Calculated properties

Al2PAs (P3m1) by GFN1-xTB (tight binding) => average volume per atom 21.5 Å^3/atom